Calculated properties

elemental rhodium
functional: PBE
electronic DOS in a window of about ±0.2 eV centered on the Fermi energy: 1.400 states/eV per atom
average band velocity magnitude at E<sub>F</sub>: 5.797 10⁵ m/s
G<sub>H</sub>: 151.1 GPa
Hill Young's modulus E<sub>H</sub>: 378.2 GPa
single-crystal elastic constant C11: 406.6 GPa
single-crystal elastic constant C12: 177.3 GPa
lab value: shear modulus 153 GPa, Young's modulus 372 GPa (298 K), C11 413 GPa (fcc, 300 K), C12 194 GPa (single crystal)

As1 Br1 V1 [No. 156], -2% axial strain in the [1-100] direction
functional: optB88-vdW
electronic DOS in a window of about ±0.2 eV centered on the Fermi energy: 0.713 states/eV per atom
average band velocity magnitude at E<sub>F</sub>: 2.324 10⁵ m/s
spin polarization near E<sub>F</sub>: 17.02 %
maximum local spin moment: 0.642 μ_B

C5 Ta3 Ti2 [No. 12], +0.75% axial strain in the [010] direction
functional: AM05
electronic DOS in a window of about ±0.2 eV centered on the Fermi energy: 0.305 states/eV per atom

TiW2Ta2 [Cm]
functional: r2SCAN
electronic DOS in a window of about ±0.2 eV centered on the Fermi energy: 1.003 states/eV per atom

LaIr3Si2 [P6/mmm]
functional: rev-vdW-DF2
electronic DOS in a window of about ±0.2 eV centered on the Fermi energy: 0.238 states/eV per atom

Mo2GaC MAX phase [P63/mmc], +2.4% biaxial strain in the (0001) plane
functional: LDA
electronic DOS in a window of about ±0.2 eV centered on the Fermi energy: 0.578 states/eV per atom

Re2SSe3, two-dimensional crystal
functional: LDA
electronic DOS in a window of about ±0.2 eV centered on the Fermi energy: 0.232 states/eV per atom

Cu3 Ru1 [No. 225]
functional: PBE
electronic DOS in a window of about ±0.2 eV centered on the Fermi energy: 1.111 states/eV per atom
spin polarization near E<sub>F</sub>: -63.49 %
maximum local spin moment: 1.060 μ_B